{"formula": "SiH3(NEt2) adsorbed on bare Cu(111)", "case": "coverage 1.14 per nm², intact", "xc": "r²SCAN+rVV10", "E_def(surface) [eV]": 0.13, "adsorbate preparation energy [eV]": 1.40, "interaction energy (E_int) of the distorted fragments, adsorbate and surface [eV]": -2.88, "nonlocal correlation contribution to the adsorption energy (dispersion) [eV]": -0.65}
{"formula": "SiH₃Br/Mo(110)", "xc": "optB88-vdW//rev-vdW-DF2", "remark": "the same calculation in rev-vdW-DF2 missed its lab check on binding energies; some starts fell apart, so it may be short-lived", "adsorption free energy in the harmonic approximation at 200 °C and 10 Pa [eV]": -1.19, "adsorption free energy in the harmonic approximation at 300 °C and 10 Pa [eV]": -0.94, "adsorption free energy in the harmonic approximation at 400 °C and 10 Pa [eV]": -0.69}
{"formula": "a-SiO₂ slab with 4.1 surface OH per nm²", "case": "reaction O-H* + MoO2Cl2 → O-MoO2Cl* + HCl at a full inhibitor layer of acetic acid (bound by AcOH + OH* → C2H3O2* + H2O; 3.4 per nm²), less one molecule per cell,, slab cell with a surface area of 1.45 nm²", "xc": "optB88-vdW//r²SCAN+rVV10", "remark": "not checked against measurements; an unconfirmed saddle; one patch of a glass that a learned potential made; the slab has a lower form", "apparent activation energy relative to the separated reactants [eV]": -0.08, "Ea from the adsorbed state [eV]": 0.76}
{"formula": "the transition state of the gas-phase abstraction SiH(CH3)3 + O → Si(CH3)3 + OH", "case": "triplet path", "xc": "ωB97X-D3(BJ)", "absolute frequency of the imaginary mode [1/cm]": 325, "d(Si–O) of the additional bond between the reactants [Å]": 2.94, "order of the additional silicon-oxygen bond between the two reacting species from Mayer analysis": 0.15, "Hirshfeld partial charge summed over the first reactant's atoms [e]": 0.14, "net spin population (α − β) on the first reactant moiety": 0.37}